Computed values

compound; system; functional; remark; result
Mn2 cluster adsorbed on clean MgO(100); lowest total energy among the structures sampled, no cluster-surface reaction; HSE06+D3(BJ)//r²SCAN+rVV10; the same calculation in r2SCAN+rVV10 missed its lab check; "Eb/n relative to isolated adatoms (positive = attractive) 0.15 eV; energy to remove one atom from the cluster as an isolated adatom 0.29 eV; mean adsorption energy per atom relative to free atoms (positive = exothermic) 1.03 eV"
a 6-atom Zn cluster on monolayer WS2; lowest form found, unreacted with the surface; r²SCAN+rVV10; "this method missed its lab check; a larger cell may hold a lower, longer shape"; "Eb/n relative to isolated adatoms (positive = attractive) 0.42 eV; energy to remove one atom from the cluster as an isolated adatom 0.80 eV; ΔE per atom relative to bulk metal 1.10 eV; mean adsorption energy per atom relative to free atoms (positive = exothermic) 0.58 eV; binding energy relative to separate adsorbed clusters of 4 and 2 atoms (positive if bound) 0.99 eV; binding energy relative to separate adsorbed clusters of 3 and 3 atoms (positive if bound) 0.94 eV"
a 2-atom Re cluster on bare GaN(10-10); lowest form found, unreacted with the surface; rev-vdW-DF2; "the same calculation in r2SCAN+rVV10 missed its lab check; rests on an intact structure that is metastable against reacting with the surface"; "Eb/n relative to isolated adatoms (positive = attractive) 1.09 eV; energy to remove one atom from the cluster as an isolated adatom 2.18 eV; ΔE per atom relative to bulk metal 3.31 eV; mean adsorption energy per atom relative to free atoms (positive = exothermic) 4.78 eV"
m-HfO2(-111)-supported Ti_4 cluster (bare support); lowest total energy among the structures sampled, no cluster-surface reaction; rev-vdW-DF2; "the same calculation in r2SCAN+rVV10 missed its lab check; rests on an intact structure that is metastable against reacting with the surface"; "Eb/n relative to isolated adatoms (positive = attractive) 1.20 eV; energy to remove one atom from the cluster as an isolated adatom 1.50 eV; binding energy relative to separate adsorbed clusters of 2 and 2 atoms (positive if bound) 2.47 eV"
m-WO3(001)-supported Cu_6 cluster (bare support); lowest total energy among the structures sampled, no cluster-surface reaction; rev-vdW-DF2; the same calculation in r2SCAN+rVV10 missed its lab check; "Eb/n relative to isolated adatoms (positive = attractive) -0.35 eV; energy to remove one atom from the cluster as an isolated adatom 0.16 eV; ΔE per atom relative to bulk metal 0.81 eV; mean adsorption energy per atom relative to free atoms (positive = exothermic) 2.79 eV; binding energy relative to separate adsorbed clusters of 4 and 2 atoms (positive if bound) 0.38 eV; binding energy relative to separate adsorbed clusters of 3 and 3 atoms (positive if bound) 0.21 eV"
Pd5 cluster adsorbed on clean RuO2(110); lowest total energy among the structures sampled, no cluster-surface reaction; RPBE; "the same calculation in r2SCAN+rVV10 missed its lab check; the slab's magnetism may be an artefact"; "Eb/n relative to isolated adatoms (positive = attractive) 0.67 eV; energy to remove one atom from the cluster as an isolated adatom 1.29 eV; mean adsorption energy per atom relative to free atoms (positive = exothermic) 2.29 eV; binding energy relative to separate adsorbed clusters of 3 and 2 atoms (positive if bound) 1.87 eV"
Nb_3/ZnO(10-10) (wurtzite, bare surface); lowest total energy among the structures sampled, no cluster-surface reaction; GGA-PBEsol; "the same calculation in r2SCAN+rVV10 missed its lab check; rests on an intact structure that is metastable against reacting with the surface"; "Eb/n relative to isolated adatoms (positive = attractive) 1.80 eV; ΔE per atom relative to bulk metal 1.98 eV"
Nb4 cluster adsorbed on clean TaC(100); lowest total energy among the structures sampled, no cluster-surface reaction; RPBE; the same calculation in r2SCAN+rVV10 missed its lab check; "Eb/n relative to isolated adatoms (positive = attractive) 1.51 eV; energy to remove one atom from the cluster as an isolated adatom 2.86 eV; ΔE per atom relative to bulk metal 0.91 eV; mean adsorption energy per atom relative to free atoms (positive = exothermic) 5.47 eV; binding energy relative to separate adsorbed clusters of 2 and 2 atoms (positive if bound) 2.06 eV"